{"compound": "orthorhombic SrBi2Ta2O9(100)/orthorhombic NdScO3(101)", "method": "r²SCAN+rVV10", "work of separation [J/m²]": 2.11, "shortest distance across [Å]": 2.16, "interface dipole [eV]": 2.41}
{"compound": "Pm-3m AuZn(110) on P-43m Cu3TaSe4(110)", "method": "r²SCAN+rVV10", "shortest distance across [Å]": 2.54, "interface dipole [eV]": 0.63}